Task: estimate the DFT (LDA) result for NbTaO5 (space group Pm) (biaxially strained by +0.8% in the (001) plane).
Answer: atomic volume 13.7 Å3/atom

Q: What does SevenNet-0 (machine-learned potential) give for InNi3 (space group P6_3/mmc) (pressure: 12 GPa)?
A: The atomic volume is 12.2 Å3/atom.

Q: What does PET-OMAD-S (machine-learned potential) give for Ag4KRbCs6P4 (space group Cm)?
A: The atomic volume is 32.1 Å3/atom.

Q: What does r²SCAN+D3(BJ) give for ZrTiSe2H2Br2 (space group R3m) (-2.25% biaxial strain in the (0001) plane)?
A: The atomic volume is 17.2 Å3/atom.